{"compound": "PbBa3O4", "space_group": "R3m, rhombohedral", "method": "DFT-HSE06", "calculated bandgap [eV]": 2.81}
{"compound": "AgPr3O6", "space_group": "P-1, triclinic", "method": "DFT-HSE06", "remark": "4f levels left out", "calculated bandgap [eV]": 2.48}
{"compound": "AgC4N3", "space_group": "Fdd2", "method": "DD-r2SCANH with spin-orbit coupling", "calculated bandgap [eV]": 5.98}
{"compound": "Cd2BiAs3Cl4", "space_group": "Pm, monoclinic", "system": "start: r²SCAN", "method": "GW (G0W0@r2SCAN)", "calculated bandgap [eV]": 1.63}
{"compound": "neodymium dititanate", "space_group": "P21, monoclinic", "method": "DFT-r2SCAN", "remark": "4f levels left out", "calculated bandgap [eV]": 3.38}
{"compound": "HgCdTe2", "space_group": "Ibam", "method": "r2SCAN+rVV10", "calculated bandgap [eV]": 1.42}
{"compound": "CdHgSiTe4", "space_group": "Pc, monoclinic", "method": "GW (G0W0@r2SCAN)", "calculated bandgap [eV]": 1.61}
{"compound": "YSBr", "space_group": "Pmmn, orthorhombic", "method": "DFT-HSE06", "calculated bandgap [eV]": 3.86}